Simulation summary

cubic Mn3Si (space group Pm-3m)
functional: r²SCAN
bulk elastic modulus: 140 GPa

Be4S5 (space group C2/c)
functional: r²SCAN
bulk elastic modulus: 88 GPa

tetragonal TiHf2GeO8 (space group I-4)
functional: r²SCAN
bulk elastic modulus: 230 GPa

rhombohedral Cu3Ba2 (space group R-3m)
functional: r2SCAN+rVV10
bulk elastic modulus: 28 GPa